Calculated properties

1. ordered Ga2S0.5Se2.5 (space group C2/m): r²SCAN-L DOS near E_F (about ±0.2 eV) 0.122 states/eV per atom
2. U-Cu-Sn compound UCuSn (space group P6_3/mmc), under biaxial strain of +3% in the (0001) plane, other dimensions fixed: HSE06 DOS near E_F (about ±0.2 eV) 0.513 states/eV per atom, spin polarization near E_F 5.83 %, maximum spin magnetic moment on a single atom 2.425 Bohr magnetons